1. N1 Ti1 [Fm-3m, cubic], decohesion at a (100) layer of phosphorus atoms substituting for nitrogen, areal density of P 2.79 per nm² (1 every 4 planar primitive cells), neutral cell, cut across a 2.12 Å interlayer gap, mixed Ti/N termination on each face: DFT-r2SCAN traction at a rigid opening displacement of 0.25 Å 25.1 GPa, traction at a rigid opening displacement of 0.38 Å 27.2 GPa, traction at a rigid opening displacement of 0.45 Å 26.7 GPa, traction at a rigid opening displacement of 0.65 Å 22.5 GPa, traction at a rigid opening displacement of 0.9 Å 15.6 GPa, traction at a rigid opening displacement of 1.4 Å 6.78 GPa
2. Mo [Im-3m], cleavage through a sheet of Bi on Mo sites in the (100) plane, 2.52 Bi per nm² or 1 per 4 primitive cells of the plane, neutral cell, cut between atomic planes 1.58 Å apart: DFT-r2SCAN (remark: r2SCAN probably overstates the clean faces' magnetism) traction at a rigid opening displacement of 0.25 Å 24.9 GPa, traction at a rigid opening displacement of 0.45 Å 32.2 GPa, traction at a rigid opening displacement of 0.65 Å 33.7 GPa, traction at a rigid opening displacement of 0.9 Å 31.5 GPa, traction at a rigid opening displacement of 1.4 Å 22.4 GPa, traction at a rigid opening displacement of 2.2 Å 10.2 GPa
3. Cu [Fm-3m], cleavage through a sheet of Rh on Cu sites in the (100) plane, 3.92 Rh per nm² or 1 per 4 primitive cells of the plane, neutral cell, cut between atomic planes 1.79 Å apart: DFT-r2SCAN traction at a rigid opening displacement of 0.25 Å 19.6 GPa, traction at a rigid opening displacement of 0.45 Å 24.9 GPa, traction at a rigid opening displacement of 0.56 Å 25.5 GPa, traction at a rigid opening displacement of 0.65 Å 25.1 GPa, traction at a rigid opening displacement of 0.9 Å 22.2 GPa, traction at a rigid opening displacement of 1.4 Å 13.3 GPa
4. Ir [Fm-3m], cleavage through a sheet of interstitial O in the (111) plane, 3.91 O per nm² or 1 per 4 primitive cells of the plane, neutral cell, cut between atomic planes 2.22 Å apart: DFT-r2SCAN traction at a rigid opening displacement of 2.2 Å 2.75 GPa
5. NiSi2 [Fm-3m], cleavage on the (100) plane, fluorite-type structure, cut between atomic planes 1.35 Å apart, with Si outermost on one side and Ni on the other: DFT-r2SCAN traction at a rigid opening displacement of 1.05 Å 18.3 GPa, traction at a rigid opening displacement of 1.4 Å 13.7 GPa, traction at a rigid opening displacement of 1.9 Å 8.27 GPa, traction at a rigid opening displacement of 2.6 Å 3.54 GPa, traction at a rigid opening displacement of 3.6 Å 0.95 GPa
6. SnO2 [P42/mnm], cleavage on the (100) plane, rutile-type structure, cut between atomic planes 0.53 Å apart, with O outermost on both sides: DFT-r2SCAN traction at a rigid opening displacement of 1.05 Å 17.9 GPa, traction at a rigid opening displacement of 1.4 Å 11.1 GPa, traction at a rigid opening displacement of 1.9 Å 5.25 GPa, traction at a rigid opening displacement of 2.6 Å 1.95 GPa, traction at a rigid opening displacement of 3.6 Å 0.49 GPa
7. Co [P6<sub>3</sub>/mmc, hexagonal], decohesion at a (0001) layer of calcium atoms substituting for cobalt, 4.78 Ca atoms/nm² (1 per 4 primitive surface cells), charge-neutral supercell, cleaved between atomic layers 1.98 Å apart: DFT-PBEsol traction at a rigid opening displacement of 0.25 Å 21.5 GPa, traction at a rigid opening displacement of 0.45 Å 27.6 GPa, traction at a rigid opening displacement of 0.57 Å 28.4 GPa, traction at a rigid opening displacement of 0.65 Å 28.1 GPa, traction at a rigid opening displacement of 0.9 Å 24.9 GPa, traction at a rigid opening displacement of 1.4 Å 15.8 GPa
8. Al2 O3 [R-3c, rhombohedral], decohesion at a (01-12) layer of silicon atoms substituting for aluminum, corundum-type structure, 2.05 Si per nm² or 1 per 2 primitive cells of the plane, neutral cell, cut between atomic planes 1.35 Å apart, with O outermost on both sides: DFT-r2SCAN traction at a rigid opening displacement of 2.2 Å 3.46 GPa
9. Mo2C [Pbcn], cleavage on the (010) plane, ζ-Fe2N-type structure, axes a < c < b, cut between atomic planes 1.54 Å apart, with Mo and C outermost on both sides: DFT-r2SCAN (remark: r2SCAN probably overstates the clean faces' magnetism) traction at a rigid opening displacement of 0.15 Å 24.9 GPa, traction at a rigid opening displacement of 0.3 Å 39.1 GPa, traction at a rigid opening displacement of 0.45 Å 45.8 GPa, traction at a rigid opening displacement of 0.6 Å 47.6 GPa, traction at a rigid opening displacement of 0.8 Å 45.5 GPa, traction at a rigid opening displacement of 1.05 Å 39.0 GPa
10. Al3 Ti1 [I4/mmm, tetragonal], brittle cleavage parallel to the (101) crystallographic plane, D022 structure, cut plane spacing 0.87 Å, both fracture faces Al-terminated: DFT-r2SCAN (remark: r2SCAN probably overstates the clean faces' magnetism) traction at a rigid opening displacement of 1.05 Å 22.5 GPa, traction at a rigid opening displacement of 1.4 Å 16.3 GPa, traction at a rigid opening displacement of 1.9 Å 9.34 GPa, traction at a rigid opening displacement of 2.6 Å 4.05 GPa, traction at a rigid opening displacement of 3.6 Å 1.25 GPa
11. Mg [P63/mmc], cleavage on the (0001) plane, cut between atomic planes 2.57 Å apart: DFT-r2SCAN traction at a rigid opening displacement of 0.15 Å 3.68 GPa, traction at a rigid opening displacement of 0.3 Å 5.98 GPa, traction at a rigid opening displacement of 0.45 Å 7.25 GPa, traction at a rigid opening displacement of 0.6 Å 7.73 GPa, traction at a rigid opening displacement of 0.64 Å 7.74 GPa, traction at a rigid opening displacement of 0.8 Å 7.49 GPa
12. Al1 Ti1 [P4/mmm, tetragonal], brittle cleavage parallel to the (100) crystallographic plane, L10 phase, interplanar spacing 1.99 Å at the cut, each face terminated by both Ti and Al: DFT-r2SCAN (remark: r2SCAN probably overstates the clean faces' magnetism) traction at a rigid opening displacement of 0.15 Å 10.3 GPa, traction at a rigid opening displacement of 0.3 Å 16.9 GPa, traction at a rigid opening displacement of 0.45 Å 20.0 GPa, traction at a rigid opening displacement of 0.6 Å 21.9 GPa, traction at a rigid opening displacement of 0.71 Å 22.5 GPa, traction at a rigid opening displacement of 0.8 Å 22.1 GPa
13. Ru [P63/mmc], cleavage through a sheet of Hf on Ru sites in the (0001) plane, 3.95 Hf per nm² or 1 per 4 primitive cells of the plane, neutral cell, cut between atomic planes 2.13 Å apart: DFT-r2SCAN traction at a rigid opening displacement of 2.2 Å 7.70 GPa